Simulation summary

Within r2SCAN, As substituting for P in a sheet of AgP2F12 (1 in 6) is found to have a vacuum work function of 9.83 eV.
Within r2SCAN, the (010) Ba4SrAu surface in P21/m, monoclinic (12.5 Å thick) is found to have a vacuum work function of 2.25 eV.